Calculations on AlVNb6 (space group Pm-3, No. 200) with PBEsol+DMFT yield a calculated VBM–CBM gap of 0.00 eV.

Calculations on LiRbS (space group P-6m2, No. 187) (on the lattice of RbLiSe) with r²SCAN yield a calculated VBM–CBM gap of 2.61 eV.